DFT results

Within scattering in proportion to the density of states in r²SCAN with spin-orbit coupling, RbLiCd2Bi2 (P-3m1) (temperature: 600, doping: 20) is found to have a Seebeck coefficient with 10²⁰ electrons per cm³ at 600 K, with scattering in proportion to the density of states of -42 μV/K and a Seebeck coefficient with 10²⁰ holes per cm³ at 600 K, with scattering in proportion to the density of states of -31 μV/K. Within scattering in proportion to the density of states in r²SCAN with spin-orbit coupling, Cu2ZnSnS4 (I-42m) (temperature: 600, doping: 20) is found to have a Seebeck coefficient with 10²⁰ electrons per cm³ at 600 K, with scattering in proportion to the density of states of 22 μV/K and a Seebeck coefficient with 10²⁰ holes per cm³ at 600 K, with scattering in proportion to the density of states of 171 μV/K. Within Boltzmann transport with scattering in proportion to the density of states (r²SCAN's bands fitted to HSE06's, with spin-orbit coupling), NaNbTe2 (P63/mmc) (temperature: 600, bands: hse06, doping: 20) is found to have a Seebeck coefficient with 10²⁰ electrons per cm³ at 600 K, with scattering in proportion to the density of states of -210 μV/K and a Seebeck coefficient with 10²⁰ holes per cm³ at 600 K, with scattering in proportion to the density of states of 142 μV/K. Within scattering in proportion to the density of states in r²SCAN with spin-orbit coupling, ZnUO4 (R-3m) (temperature: 600, doping: 20) is found to have a Seebeck coefficient with 10²⁰ electrons per cm³ at 600 K, with scattering in proportion to the density of states of -525 μV/K and a Seebeck coefficient with 10²⁰ holes per cm³ at 600 K, with scattering in proportion to the density of states of 494 μV/K. Within scattering in proportion to the density of states in r²SCAN with spin-orbit coupling, NdZnSbO (P4/nmm) (temperature: 600, doping: 20) is found to have a Seebeck coefficient with 10²⁰ electrons per cm³ at 600 K, with scattering in proportion to the density of states of -43 μV/K and a Seebeck coefficient with 10²⁰ holes per cm³ at 600 K, with scattering in proportion to the density of states of 91 μV/K.